Calculated properties

PET-OMAD-S (machine-learned potential) predicts that rhombohedral SnInAu₄ (R3, no. 146) has an average volume per atom of 19 A^3/atom.

PBE predicts that rhombohedral ordered Sn₀.₄Ge₀.₆ (R-3m, no. 166) ((0001) in-plane biaxial strain of +0.8%) has an average volume per atom of 29 A^3/atom.